{"compound": "MgCd3At8", "space_group": "I-42m", "method": "HSE06+D3", "frequency of the highest optical mode at Γ in the computed cell [cm^-1]": 265.2, "mixing energy relative to MgAt₂ and CdAt₂ in the P42/nmc structure [meV atom⁻¹]": 0.400}
{"compound": "Pd₃TeSe", "space_group": "R3", "method": "PET-OMat-S (machine-learned potential)", "frequency of the highest optical mode at Γ in the computed cell [cm^-1]": 194.1, "mixing energy relative to Pd₃Te₂ and Pd₃Se₂ in the R32 structure [meV atom⁻¹]": -2.383}
{"compound": "Hf₂Cl₄IBr₃", "space_group": "P1", "method": "PET-OMat-S+D3(BJ) (machine-learned potential)", "frequency of the highest optical mode at Γ in the computed cell [cm^-1]": 290.8, "mixing energy relative to HfCl₂Br₂ and HfCl₂I₂ in the P2/c structure [meV atom⁻¹]": 1.611}
{"compound": "CdHg₃Se₄", "space_group": "Pm3̄m", "method": "SevenNet-0 (machine-learned potential)", "frequency of the highest optical mode at Γ in the computed cell [cm^-1]": 145.8}